Within DFT (LDA), cubic Sc2AgSn (Fm-3m) (at the lattice parameters of Y2AgSn) is found to have a density of states within about 0.2 eV of the Fermi level of 1.205 states/eV per atom and a mean Fermi velocity of 1.806 10⁵ m/s. tetragonal MoRu2Ag (P4/mmm) was studied in DFT-PBEsol, where its elastic constant C13 equals 176.6 GPa, its elastic constant C33 equals 287.2 GPa, its elastic constant C44 equals 111.3 GPa, its Drude plasma energy (mean over directions) equals 6.639 eV, its Drude plasma energy (in the basal plane) equals 7.377 eV and its Drude plasma energy (along c) equals 4.840 eV.